polar Pca2_1 Hf₀.₅Zr₀.₅O₂(001) slab between the (110) faces of two tungsten electrodes shorted together, single-domain ordered alloy 8 cation planes thick, atomically sharp interfaces, body-centered cubic tungsten strained to the film, polarization measured from cubic fluorite, top contact with 1/2 additional hydrogen atoms per outermost cation | RPBE on r2SCAN+rVV10 geometries (remark: not checked against measurements) | change in mean electron barrier of both interfaces on polarization reversal (Pup − P_down): -0.18 eV | energy of the up-polarized state relative to the down-polarized state: -0.11 J/m2